Crystal; Symmetry; Case; Functional; Result
Mg8PtCd7Sn16P32; P-4, No. 81; (101) face; r2SCAN; surface energy per unit area 0.76 J/m^2
V6Ni16Si7; Fm-3m, No. 225; -; r2SCAN; net magnetic moment μ 0.12 Bohr magnetons per atom
AgAu3Bi2; R-3m, No. 166; (0001) face; r²SCAN+rVV10; surface energy per unit area 0.91 J/m^2
Sr9Ru16O48(O2)2; P-1; -; r2SCAN; ΔEf -1.63 eV atom⁻¹